* MgPb2SSe2 [Imm2], (100) surface, 4.1 Å film: vdW-DF3-opt2 ionisation energy 5.1 eV
* CaP2O4H4 [C2/c], neutral P vacancy, 44-atom cell: HSE06+D3(BJ) (remark: doubtful) calculated largest energy gap near the Fermi level 2.822 eV
* (001)-oriented ZrVGe surface [I4/mmm], 7.2 Å slab: r2SCAN meta-GGA electronic density of states near the Fermi level (within about 0.2 eV) 0.784 states/eV per atom
* Ta4AlGe [P4/mcc]: r2SCAN meta-GGA electronic density of states near the Fermi level (within about 0.4 eV) 0.557 states/eV per atom
* Cu3AsS4 [I-42m]: TASK electronic density of states near the Fermi level (within about 0.4 eV) 0.137 states/eV per atom
* BaInAuGe2 [I4mm], Bi replacing Ge (Bi_Ge), 1 of 10 replaced: DFT (PBEsol) substitution energy E_sub 0.1 eV
* (100)-oriented SnO2 surface [Pnma], 9.2 Å slab: DFT-LDA electron affinity 6.8 eV [expt.: SnO2 (rutile, P42/mnm): electron affinity = 4.5 eV (approximate, from conduction band minimum versus vacuum)]
* Rb2CaCl2I2 [I4/mmm], (100) surface, 13.3 Å film: optB88-vdW (remark: doubtful: it includes the strain energy of another functional's geometry) surface energy γ 0.3 J/m2